Relaxed structures from a DFT study of the gas-phase abstraction Ti(CH3)Cl3 + CH3 → Ti(CH2)Cl3 + CH4

They can include metastable forms and fragments. Learned potentials proposed many of the starting structures.

A free molecule (1 C, 3 Cl, 2 H and 1 Ti atoms, doublet), relaxed in ωB97X-D3(BJ):
7
pbc="F F F"
Ti 0.5 -0.514 -0.286
C -0.758 0.823 0.458
H -0.457 1.64 1.129
H -1.832 0.789 0.226
Cl 0.239 -0.394 -2.444
Cl -0.168 -2.422 0.521
Cl 2.476 0.077 0.396

The reactants' complex (2 C, 3 Cl, 6 H and 1 Ti atoms, doublet), relaxed in ωB97X-D3(BJ):
12
pbc="F F F"
Ti 0.943 -0.475 1.09
C 1.062 -0.719 -0.905
H 0.184 -0.232 -1.356
H 1.066 -1.799 -1.123
H 1.995 -0.25 -1.256
Cl 1.031 1.67 1.452
Cl -0.875 -1.491 1.725
Cl 2.722 -1.483 1.825
C -2.007 1.18 -0.359
H -1.484 1.93 -0.956
H -2.469 0.317 -0.844
H -2.168 1.352 0.706
